{"compound": "hydroxylated (0001) surface of hexagonal La2O3 with 10.0 OH groups per nm²", "system": "Al atom (in C3H7AlO; bonded to O, and to 3 O of the surface) of the adsorbed product of the step O-H* + O-AlMe(OiPr)* → (O)2Al(OiPr)* + CH4 (earlier: AlMe2(OiPr) monomer binds at O-H and loses Me as CH4), coverage 0.83 × 10¹⁴ cm⁻²", "method": "r²SCAN ΔSCF on r²SCAN+rVV10 geometries", "remark": "not checked against measurements; one of several forms of this termination; the surface is metastable, as it has a lower form; the product may have lower forms", "initial-state part of the Al 2p3/2 shift (relative to Al bonded to O and 2 C in gaseous AlMe2(OiPr)) [eV]": -1.68}